Simulation summary

r²SCAN ΔSCF run on sandwich of non-crystalline Al₂O₃ between molybdenum (110) slabs enriched in oxygen by 6.2 atoms per nm², Mo atom (bonded to 1 O at 2.07 Å and 8 Mo at 2.58 to 3.23 Å; 2.5 Å from the defect's centre; in the electrode's outer plane) at an O vacancy (1.2 Å outside the electrode's outer plane) in a stack (remark: atoms' shifts narrowly missed their lab check; one small model of the interface; the stack has a lower, rebuilt form) finished: Mo 3d core-level shift relative to the same atom in the defect-free structure = -0.29 eV
r²SCAN+rVV10 run on Al,V:HfO₂, orthorhombic Pbcn, 9.38% Al + 9.38% V on cation sites, zero pressure, one Hf₂₆Al₃V₃O₆₄ SQS finished: cell volume normalised by the number of cation sites = 34.80 Å3
r²SCAN-D4/SMD//B3LYP-D4 run on H₃PO₄-mediated hydrolytic cleavage of the Si–Si bond of the silicon model cluster SiH₂F-SiH₃ in water, associative pathway, 3 additional explicit waters, etchant concentration 1 mol/L (remark: this method missed its lab check; in ωB97M-V/SMD it lies below a neighboring minimum, so is no barrier from that side) finished: Gibbs free energy of TS3 (2 H transfers) relative to the separated reactants at 25 °C = 73.6 kJ mol⁻¹
rev-vdW-DF2//r²SCAN+rVV10 run on otherwise clean Ge(001)-2×1, reaction BCl* → B* + Cl* (decomposition of an adsorbed fragment; the group's Cl moves to a surface Ge atom that is two bonds from its site) bridging the two atoms of one dimer (Ge and Ge), 2.56 nm² cell (remark: r2SCAN+rVV10 missed its lab check on barriers) finished: activation barrier = 1.08 eV, activation energy of the reverse reaction = 0.99 eV
optB86b-vdW on r²SCAN geometries run on Ta2N (space group P-31m), Ga migration by the vacancy mechanism, on Ta's site, paired with a vacancy of Ta (remark: not checked against measurements; activation energies built on it missed their lab check) finished: migration energy in the (001) plane = 3.77 eV, upper bound on the migration barrier for three-dimensional diffusion = 3.89 eV, highest saddle-point energy for solute jumps, relative to the most stable solute–vacancy pair = 3.30 eV
transition-state theory on PBEsol run on stepped Rh(100) surface with a single Pt adatom at a close-packed step (remark: the same calculation in r2SCAN+rVV10 missed its lab check on barriers) finished: single-path hop rate of a step-attached adatom along the step foot at 25 °C = 3.3 s⁻¹, single-path hop rate of a step-attached adatom along the step foot at 100 °C = 850 s⁻¹, single-path hop rate of a step-attached adatom along the step foot at 250 °C = 470000 s⁻¹, single-path hop rate of a step-attached adatom along the step foot at 400 °C = 1.6e+07 s⁻¹
RPBE on rescaled PBEsol geometries run on Pt (space group Fm3̄m), open ledge with line direction [112̄] on the (111)-oriented surface, no reconstruction, monolayer-high, from the (354) vicinal surface with 11.1 Å wide terraces (remark: such dipoles came out smaller than the few measured ones) finished: step dipole per period along the edge (positive values lower the work function) = 0.260 D
PBEsol ΔSCF on r²SCAN+rVV10 geometries run on Al(111) (clean surface), C atom (bonded to 3 H and N; C-N 1.47 Å; one of 4 alike) of intact adsorbed Sn(NMe2)4, surface coverage 0.91 nm⁻² (remark: not checked against measurements; partly dissociated, with a bond stretched by over 18%; at best metastable, as a reacted form is lower) finished: work-function-corrected C 1s binding energy shift (adsorbate-free surface Φ added) from C bonded to 3 H and N in tetrakis(dimethylamido)tin(IV) vapour = -1.49 eV
r²SCAN+rVV10 run on SiH2(NEt2)2 adsorbed on a free monolayer of h-BN, coverage 0.74 per nm², intact finished: surface deformation energy = 0.01 eV, adsorbate deformation energy = 0.07 eV, interaction energy (E_int) of the distorted fragments, adsorbate and surface = -0.69 eV, nonlocal dispersion contribution to the adsorption energy = -0.48 eV
HSE06 on r²SCAN geometries run on a-InGaZnO (In:Ga:Zn = 2:1:3), In atom (neighbours O at 2.13, 2.19, 2.19, 2.22 and 2.23 Å; H at 1.97 Å; nearest metal Zn at 2.96 Å; 1.97 Å from the defect) at an O vacancy holding one H (charge +1; as H on metal; the missing O was bonded to 4 In; nearest metals In at 2.1 Å, In at 2.2 Å, In at 2.4 Å, In at 2.7 Å and Zn at 3.0 Å) (remark: such values missed their lab check, which had only other elements; a learned potential made the glass) finished: ¹¹⁵In quadrupole coupling C_Q (eQV_zz/h) = 175 MHz, η_Q = 0.39
optB88-vdW//rev-vdW-DF2 run on the reaction CH2CH* → CH2C* + H* on Si-terminated HfSi(210) (axes b < c < a) (remark: not checked against measurements) finished: surface reaction energy ΔE, each adsorbate in its own cell = 0.21 eV
r²SCAN with semicore states run on amorphous In2O3, O atom (bonded to 4 In at 2.11 to 2.18 Å), defect-free, quenched sample 5 (remark: such values missed their lab check; a learned potential made the glass) finished: ¹⁷O quadrupole coupling C_Q (eQV_zz/h) = -1.12 MHz
r²SCAN run on Ga_Cu substitutional defect in amorphous Cu₅₀Ta₅₀, mean of the per-site values (remark: not checked against measurements; a learned potential made the glass; only 2 sites gave a value) finished: E_f of the substitutional defect relative to bulk Ga and bulk Cu = -0.61 eV
harmonic transition-state theory on rev-vdW-DF2 run on TiSi₂(131) surface step CH₃CH(ad) → CH₂CH(ad) + H(ad) (Strukturbericht C54, Si/Ti-terminated, cell edges a < b < c) (remark: this method missed its lab check on barriers) finished: log10 of the rate constant of the forward reaction in s⁻¹ at 200 °C = 7.1, log10 of the rate constant of the forward reaction in s⁻¹ at 300 °C = 8.1, log10 of the rate constant of the forward reaction in s⁻¹ at 400 °C = 8.8, log₁₀(k_−1/s⁻¹), reverse step, per site with θ = 1 for each reacting adsorbate, T = 300 °C = 9.2
ωB97M-V/C-PCM//B3LYP-D4 run on the aqueous cleavage of the Ge-O bond of GeF3-OSiH3 (a cluster model of SiGe's oxide) by acid hydrolysis with H3O⁺, 3 further explicit waters, etchant at 1 mol/L, associative path (remark: this method missed its lab check; the change with temperature is unreliable) finished: log10 of the pseudo-first-order Eyring rate constant per bond in s⁻¹ at 80 °C and 1 mol/L etchant = 2.7, log10 of the pseudo-first-order Eyring rate constant per bond in s⁻¹ at 160 °C and 1 mol/L etchant = 2.5
r²SCAN molecular dynamics run on chlorinated monoclinic HfO₂(1̄11) with 2.3 terminal Cl per nm² and 6.9 bridging Cl per nm², one impact of a neutral 25 eV Ar atom, incident along the normal, aimed at a point 0.1 Å from the highest Hf atom, on a line that passes 0.10 Å from Hf at the top and 1.27 Å from O 1.5 Å below the top, slab at 0 K (remark: the total energy wasn't well conserved; one trajectory, not a mean) finished: energy of the most energetic O recoil in the target = 0.94 eV, energy of the most energetic Hf recoil in the target = 7.78 eV
PBEsol on HSE06 geometries run on α-quartz SiO₂ (space group P3₂21), silicon-site zirconium next to a native oxygen interstitial, charge +1, spin 1/2, about C1 symmetry, nucleus: Si with 4 O at 1.60 to 1.62 Å, 3.61 Å from the atom with the most spin (remark: the isotropic part lacks core polarization) finished: ²⁹Si Fermi contact term = 1.04 MHz, b(²⁹Si) (A∥ = a + 2b) = -0.29 MHz
rev-vdW-DF2 run on W(110) (clean), band of the antisymmetric W-C stretch of C bonded to O and three W (one mode per cell) at the reacting site after the step Ru(dmbd)(CO)3 → Ru(dmbd)(CO)2* + CO* (dmbd = 2,3-dimethylbutadiene), 1.1 nm² surface cell (remark: the product may have lower forms) finished: average length of the stretching bonds = 2.088 Å
BEEF-vdW on rescaled rev-vdW-DF2 geometries run on inward diffusion of H at the Mo/Si-terminated tetragonal MoSi2(110) surface, the most weakly bound atom of an adsorbed layer of 9.3 H atoms/nm² (5 per cell), with the others left on the surface, from its most stable site on the surface to that up to 2.15 Å deep (remark: not checked against measurements; metastable, as a structure with two adatoms bonded lies lower) finished: overall ΔE‡ (no ZPE correction) = 1.35 eV
r²SCAN run on zinc-blende GaP, missing phosphorus atom next to an interstitial hydrogen atom, charge -1, Cs symmetry, atom: the defect's H, with 1 Ga as neighbours finished: on-site force constant along the stiffest axis (all other atoms fixed) = 9.15 eV/Å², self-force constant along the middle principal axis with the rest of the lattice frozen = 1.29 eV/Å², lowest eigenvalue of the single-atom Hessian (all other atoms frozen) = 0.97 eV/Å², H − D isotopic difference in harmonic zero-point vibrational energy (ZPVE) = 48 meV
HSE06 on r²SCAN geometries run on a-GaZnO (Ga:Zn = 5:1), O atom (bonded to 3 Ga; 3.33 Å from the defect) at interstitial H (charge -1; as a hydroxyl; nearest metals Ga at 2.4 Å, Zn at 2.5 Å, Zn at 2.5 Å, Ga at 2.6 Å and Ga at 2.7 Å) (remark: such values missed their lab check; a learned potential made the glass; metals trap two of the electrons; includes a lasting rearrangement of the glass) finished: ¹⁷O quadrupole coupling C_Q (eQV_zz/h) = 6.67 MHz
r²SCAN+rVV10 run on metal-ferroelectric-metal stack of (111)-oriented Pca2_1 Hf₀.₅Zr₀.₅O₂ and Rh(111) electrodes at zero bias, 6 cation planes thick, ordered alloy, fcc Rh strained to fit the film, abrupt single-domain model, polarization counted from cubic fluorite, polarized from bottom to top, with one O vacancy just above cation plane 1 from the bottom (by its place in the cubic fluorite), on a site that is threefold in the bulk, one per 45 Å², neutral cell, planes counted from the interface that the polarization points away from (remark: not checked against measurements; the vacancy moved to another sort of site, and these values are for that one) finished: cation–anion polar displacement along the film normal in cation plane 1 = 0.12 Å, cation–anion polar displacement along the film normal in cation plane 2 = 0.17 Å, cation–anion polar displacement along the film normal in cation plane 3 = 0.18 Å, cation–anion polar displacement along the film normal in cation plane 4 = 0.18 Å, cation–anion polar displacement along the film normal in cation plane 5 = 0.18 Å, cation–anion polar displacement along the film normal in cation plane 6 = 0.24 Å
transition-state theory on r²SCAN+rVV10 run on Si(100)-(2×1), with one F on each dimer atom, etch step (*Si)2(*SiF)SiF → the surface without it + SiF2(g) (SiF2 leaving, with its neighbour's F; doped with As; As in place of a subsurface Si, two bonds from the site), 1.18 nm² cell (remark: this method missed its lab check on barriers; a state is metallic, and so sensitive to the k-mesh; for the first to leave a perfect terrace; for very heavy doping, and the dopant's effect is uncertain by about 0.1 eV; the products lie above the transition state; the saddle may be that of another motion) finished: barrier-crossing rate constant at 25 °C, expressed as log10(k/s⁻¹) = -49.5, barrier-crossing rate constant at 250 °C, expressed as log10(k/s⁻¹) = -21.3, barrier-crossing rate constant at 600 °C, expressed as log10(k/s⁻¹) = -6.2
HSE06 ΔSCF on r²SCAN+rVV10 geometries run on hydroxyl-covered monoclinic ZrO₂(1̄11) with a bridging OH density of 4.5 × 10¹⁴ cm⁻², surface O atom (bonded to H and Zr; accepting an H bond from O; 0.3 Å above the adsorbate-free surface's top heavy atom) beside intact adsorbed Ti(NMe2)4, surface coverage 0.75 nm⁻² (remark: its lab check passed, but had no case like this; a bond of the surface opens) finished: binding energy E_b of the oxygen 1s level with respect to the vacuum level of the surface without adsorbates (calibrated to one measured line) = 535.32 eV, O 1s chemical shift referenced to the substrate's own O 1s line = 0.68 eV
B2GP-PLYP-D3(BJ)//ωB97X-D3(BJ) run on gaseous Zr(NMe2)3(SMe), name: tris(dimethylamido)(methanethiolato)zirconium (remark: not checked against measurements) finished: vertical ionization energy = 7.81 eV, adiabatic ionization energy = 7.08 eV, electron affinity E(optimized neutral) − E(optimized anion) = -0.15 eV, anion vertical detachment energy = 0.32 eV
rev-vdW-DF2//r²SCAN+rVV10 run on a-Si₃N₄ with 4.3 NH₂/nm² and 4.3 NH/nm², etch step (*N)2(*NH)SiF + HF(g) + H2O(g) → (*N)2SiF2 + *NH2 + H2O(g) (HF breaking the Si-N back bond (to *NH), with H2O as the proton's relay), at the Si atom initially bonded to one F (1.61 Å) and three N (1.70, 1.78, 1.82 Å), 1.70 Å bond cleaved, 1.16 nm² surface cell (remark: not checked against measurements; its edge-sharing tetrahedra may be unusually reactive; one patch of a glass that a learned potential made; one site of one small amorphous model; the surface is metastable, as it has a lower form) finished: overall reaction energy (isolated reactants to isolated products) = 1.08 eV
r²SCAN-D4/SMD//B3LYP-D4 with no outer waters run on the aqueous conversion of [Zr(C6H4NO2)(OH)3(H2O)] (distorted octahedral, singlet, ligand bound by 1 carboxyl O and 1 ring N) to [Zr(C6H4NO2)(OH)3] (trigonal bipyramidal, singlet, ligand bound by 1 carboxyl O and 1 ring N), balanced by liquid water; ligand, in any protonation state: picolinate (remark: not checked against measurements) finished: Gibbs energy change under standard-state conditions at 25 °C = 21.4 kJ mol⁻¹
ωB97X-D3(BJ) run on TS(VCl₄ + SiHCl₃ → V(SiCl₃)Cl₃ + HCl, gas-phase silylation), doublet PES (remark: spin-contaminated) finished: distance between the V and Cl atoms of the bond being broken = 2.44 Å, Mayer bond order for the V-Cl bond being cleaved = 0.61, distance between the H and Si atoms of the bond being broken = 1.95 Å, Mayer bond order for the H-Si bond being cleaved = 0.15, d(V–Si) of the forming bond = 2.73 Å, Mayer bond order (MBO) of the V–Si bond being formed = 0.54
HSE06 on r²SCAN+rVV10 geometries run on Be-Ti co-doped h-BN-like AlN (8.33% Be, 8.33% Ti of cation sites), constrained to be planar, zero pressure, one Al₄₀Be₄Ti₄N₄₈ SQS (remark: this method missed its lab check) finished: theoretical electronic band gap (counting any defect levels) = 2.41 eV
r²SCAN run on zinc-blende AlAs, arsenic-site selenium, lowest-energy structure taken separately for each charge (remark: not checked against measurements) finished: one third of the trace of the isotropic elastic dipole tensor, Tr(P)/3, in the +1 charge state with the Fermi energy at the valence-band edge (positive if the defect expands the lattice) = 0.5 eV
CCSD(T)//ωB97X-D3(BJ) run on gas-phase formation of Ir(CH₃)₂F₄ and Al(CH₃)₂F from Ir(CH₃)F₅ and Al(CH₃)₃ via ligand exchange (remark: not checked against measurements; strong spin-orbit coupling is left out) finished: Δ_rH(298 K) = -324.7 kJ mol⁻¹
TASK run on interstitial C atom in the vicinity of the a-HfO₂/a-InGaZn₄O₇ interface, 1.7 Å deep in a-InGaZn₄O₇ from interface 2, 3 O bonded in charge state +4, 2 O + 1 Zn bonded in charge state +2 (remark: one site in one model; shallow levels aren't counted) finished: only stable charge state within the gap of amorphous InGaZn₄O₇ = 4 e